Simulation summary

According to DFT (PBEsol), Al5C3N (P63mc) ([11-20] axis strained by +1%, remaining dimensions unchanged) has a lowest zone-centre optic mode frequency (negative when imaginary) of 80.37 cm^-1, an average electronic part of the relative permittivity of 7.308 and a n_avg (long-wavelength limit, mean over directions) of 2.703. According to SevenNet-0 (machine-learned potential), Mg2VTaN4 (P2/m) has an enthalpy of formation of -1.08 eV/atom.